InAlO3 (space group R3m) by PBE+D3(BJ) => shear modulus (VRH average) 87.72 GPa, Young's modulus E in the Hill approximation 228.1 GPa, VRH Poisson's ratio 0.300